Calculated properties

* Cu2ZnIn2S5 (Cm): DFT (r2SCAN) lowest energy change on exchanging the positions of two dissimilar atoms 0.02 eV
* Lu2CoRu3 (R-3m), (01-15) surface: DFT (r2SCAN) γ_surf 2.17 J/m2